a-InGaZnO₄ (cooling rate 270 K/ps), O atom (neighbours Zn at 2.00 Å (which has 5 O), Zn at 2.03 Å (4 O), In at 2.07 Å (4 O), In at 2.30 Å (4 O); 3.05 Å from the defect) at an O vacancy holding one H (charge 0; as H on metal; the missing O was bonded to 2 In and 1 Ga; nearest metals Ga at 1.7 Å, In at 2.3 Å, In at 3.3 Å, Ga at 3.5 Å and Zn at 3.7 Å); r²SCAN (remark: a learned potential made the glass; this form is never the stable one in HSE06); s-orbital spin population in the atom's PAW sphere 0.006 electrons; p-electron spin moment of the atom within its PAW sphere 0.066 electrons